## NaBaBi (P6₃/mmc)
r2SCAN+rVV10 results
net magnetization: 0.0 Bohr magnetons per atom

## ThHfN₂Te (I4mm)
HSE results
net magnetization: 0.0 Bohr magnetons per atom

## NaOH·H₂O (Pna2₁)
r²SCAN results
net magnetization: 0.0 Bohr magnetons per atom

## SrIn2Pb2 (I4/mmm)
GGA-PBEsol results
net magnetization: 0.0 Bohr magnetons per atom

## Na₃AsS₃ (P2₁3)
r2SCAN+rVV10 results
net magnetization: 0.0 Bohr magnetons per atom

## NaPtAs (P2₁3)
r²SCAN results
net magnetization: 0.0 Bohr magnetons per atom

## YB₂C₂ (Pbam)
r²SCAN results
net magnetization: 0.0 Bohr magnetons per atom

## Mn₂CrO₆ (P3̄1m)
r²SCAN results
remark: the magnetic order is undecided
net magnetization: 0.0 Bohr magnetons per atom

## NiHfS2 (P-3m1)
r2SCAN+rVV10 results
net magnetization: 0.0 Bohr magnetons per atom

## Ag₂MnCl₄ (Cmmm)
r2SCAN+U+rVV10 results
remark: the magnetic order is undecided
net magnetization: 0.0 Bohr magnetons per atom

## CuGaF₆ (R3̄)
r²SCAN results
net magnetization: 0.0 Bohr magnetons per atom

## Sm₂CdGe₂ (P4/mbm)
r²SCAN results
remark: 4f moments left out
net magnetization: 0.0 Bohr magnetons per atom

## Sb₄Br₃ (P1̄)
r2SCAN+D4 results
net magnetization: 0.0 Bohr magnetons per atom

## Ba₂HfNbO₆ (P4/mmm)
r2SCAN+rVV10 results
net magnetization: 0.1 Bohr magnetons per atom

## Ti2O (Pnnm)
r²SCAN results
net magnetization: 0.0 Bohr magnetons per atom

## Ga₃Sb₂HTe (Cmc2₁)
r2SCAN+D4 results
net magnetization: 0.0 Bohr magnetons per atom

## FeSeS (P2₁3)
r²SCAN results
net magnetization: 0.0 Bohr magnetons per atom

## Li6NCl3 (Fm-3m)
r2SCAN+D4 results
net magnetization: 0.0 Bohr magnetons per atom

## LaZnSi (P6̄m2)
r²SCAN results
net magnetization: 0.0 Bohr magnetons per atom

## SrBeSi (P6̄m2)
r²SCAN results
net magnetization: 0.0 Bohr magnetons per atom

## CsPdBr3 (Immm)
r2SCAN+rVV10 results
net magnetization: 0.0 Bohr magnetons per atom

## Ni3Sn-type LaAl3 (P63/mmc)
r²SCAN results
net magnetization: 0.0 Bohr magnetons per atom

## CdTiO3 (Pna21)
r²SCAN results
net magnetization: 0.0 Bohr magnetons per atom

## HfZrSiCl₂ (P3m1)
r2SCAN+rVV10 results
net magnetization: 0.0 Bohr magnetons per atom